DFT results

With r2SCAN+U, we obtain for iron orthosilicate (Fe₂SiO₄) (space group No. 148) a minimum silicon–oxygen bond distance d_min of 1.65 angstrom and a minimum iron–oxygen bond distance d_min of 2.12 angstrom.
Calculations on Ho2SiO5 (space group P21/c) with r²SCAN yield a minimum silicon–oxygen bond distance d_min of 1.59 angstrom and a minimum holmium–oxygen bond distance d_min of 2.21 angstrom.
With r²SCAN, we obtain for YScO₂(O₂) (space group No. 8) a smallest oxygen–oxygen separation d_min of 1.46 angstrom, a minimum scandium–oxygen bond distance d_min of 2.12 angstrom and a minimum yttrium–oxygen bond distance d_min of 2.21 angstrom.
Calculations on Cu₂Mg₁₁O₁₃ (space group No. 12) with r²SCAN yield a minimum copper–oxygen bond distance d_min of 1.97 angstrom and a minimum magnesium–oxygen bond distance d_min of 2.02 angstrom.
Calculations on CoTi₂Se₄ (space group No. 12) with r²SCAN yield a minimum cobalt–selenium bond distance d_min of 2.52 angstrom and a minimum titanium–selenium bond distance d_min of 2.53 angstrom.
Calculations on barium iridate (BaIrO₃) (space group No. 15) with r²SCAN yield a minimum iridium–oxygen bond distance d_min of 2.00 angstrom and a minimum barium–oxygen bond distance d_min of 2.63 angstrom.
With r2SCAN+U, we obtain for SrMnO₂I (space group No. 63) a minimum manganese–oxygen bond distance d_min of 1.90 angstrom, a minimum strontium–oxygen bond distance d_min of 2.54 angstrom and a minimum manganese–iodine bond distance d_min of 3.32 angstrom.
Calculations on NaBS₂O₈ (space group No. 13) with r²SCAN yield a minimum sulfur–oxygen bond distance d_min of 1.43 angstrom, a minimum boron–oxygen bond distance d_min of 1.46 angstrom and a minimum sodium–oxygen bond distance d_min of 2.32 angstrom.
With r²SCAN, we obtain for Ca5ZnO6 (space group C2/m) a minimum zinc–oxygen bond distance d_min of 2.27 angstrom and a minimum calcium–oxygen bond distance d_min of 2.34 angstrom.
Calculations on strontium hydride chloride (SrHCl) (space group No. 129) with r²SCAN yield a minimum strontium–hydrogen bond distance d_min of 2.49 angstrom and a minimum strontium–chlorine bond distance d_min of 3.08 angstrom.
With r2SCAN+rVV10, we obtain for Pt2SnSe6 (space group C2/m) a minimum platinum–selenium bond distance d_min of 2.50 angstrom and a minimum tin–selenium bond distance d_min of 2.69 angstrom.
Calculations on Li₂BaMnV₂O₈ (space group No. 147) with r2SCAN+U yield a minimum vanadium–oxygen bond distance d_min of 1.69 angstrom, a minimum lithium–oxygen bond distance d_min of 1.96 angstrom, a minimum manganese–oxygen bond distance d_min of 2.17 angstrom and a minimum barium–oxygen bond distance d_min of 2.86 angstrom.
Calculations on tsumgallite (gallium oxyhydroxide) with r²SCAN yield a minimum oxygen–hydrogen bond distance d_min of 1.00 angstrom and a minimum gallium–oxygen bond distance d_min of 1.93 angstrom.
Calculations on Ca(PF₆)F (space group No. 2) with r²SCAN yield a minimum phosphorus–fluorine bond distance d_min of 1.58 angstrom and a minimum calcium–fluorine bond distance d_min of 2.27 angstrom.
With r2SCAN+rVV10, we obtain for KAg2SbS4 (space group I-42m) a minimum antimony–sulfur bond distance d_min of 2.35 angstrom, a minimum silver–sulfur bond distance d_min of 2.59 angstrom and a minimum potassium–sulfur bond distance d_min of 3.20 angstrom.
With r2SCAN+U, we obtain for Ca3Fe2Si3O12 (space group Ia-3d) a minimum silicon–oxygen bond distance d_min of 1.65 angstrom, a minimum iron–oxygen bond distance d_min of 2.03 angstrom and a minimum calcium–oxygen bond distance d_min of 2.36 angstrom.
Calculations on bismuth dioxide (BiO₂) (space group No. 52) with r²SCAN yield a minimum bismuth–oxygen bond distance d_min of 2.09 angstrom.
With r²SCAN, we obtain for La₂TeF₄ (space group No. 166) a minimum lanthanum–fluorine bond distance d_min of 2.42 angstrom and a minimum lanthanum–tellurium bond distance d_min of 3.38 angstrom.
With r²SCAN, we obtain for BaPr₂CuO₅ (space group No. 127) a minimum copper–oxygen bond distance d_min of 1.93 angstrom, a minimum praseodymium–oxygen bond distance d_min of 2.37 angstrom and a minimum barium–oxygen bond distance d_min of 2.92 angstrom.
Calculations on Sr₈V₆O₁₉ (space group No. 5) with r2SCAN+U yield a minimum vanadium–oxygen bond distance d_min of 1.70 angstrom and a minimum strontium–oxygen bond distance d_min of 2.44 angstrom.
Calculations on lead zirconate (PbZrO₃) (space group No. 32) with r²SCAN yield a minimum zirconium–oxygen bond distance d_min of 2.03 angstrom and a minimum lead–oxygen bond distance d_min of 2.33 angstrom.
Calculations on Cu₃MgFe₂O₈ (space group No. 166) with r2SCAN+U yield a minimum iron–oxygen bond distance d_min of 1.88 angstrom, a minimum copper–oxygen bond distance d_min of 1.99 angstrom and a minimum magnesium–oxygen bond distance d_min of 2.05 angstrom.
With r2SCAN+U, we obtain for Co10Ge3O16 (space group R-3m) a minimum germanium–oxygen bond distance d_min of 1.78 angstrom and a minimum cobalt–oxygen bond distance d_min of 2.08 angstrom.
Calculations on Pr4NS3Cl3 (space group P63mc) with r²SCAN yield a minimum praseodymium–nitrogen bond distance d_min of 2.30 angstrom, a minimum praseodymium–sulfur bond distance d_min of 2.83 angstrom and a minimum praseodymium–chlorine bond distance d_min of 2.94 angstrom.